Compound & Case & Functional & Remark & Result \\
\hline
perovskite BaTiO3 with 1 Sn for Ti in 8 formula units & stress-free, space group R3m, pseudocubic axes a ≤ b ≤ c, single domain at 0 K and fixed strain & LDA & the same calculation in r2SCAN+rVV10 missed its lab check; seems to include a switch that may be irreversible; the cell is polar, so this may be a frozen ferroelectric's response & effective dielectric constant along the c axis over a ±1 MV/cm field range 218; polarization change ΔP from 0 to 1 MV/cm along the stiffer of the ±c directions 4.30 μC/cm2; W$_{st}$ at 1 MV/cm (along c, stiffer sense) 2.01 J/cm³; induced polarization at 1 MV/cm in the softer direction along the c axis 34.07 μC/cm2; stored energy density at 1 MV/cm along c (softer field polarity) 2.72 J/cm³ \\
SrSnO$_3$ perovskite & monodomain I4/mcm phase under -3% (001) epitaxial strain, pseudocubic axes chosen so that a ≤ b, 0 K, lattice vectors fixed & LDA & not checked against measurements & through-thickness large-signal dielectric constant κ for a ±1 MV/cm field swing 16.6; out-of-plane induced polarization at 1 MV/cm 1.38 μC/cm2; volumetric energy storage density (ESD) at 1 MV/cm applied across the film thickness 0.69 J/cm³ \\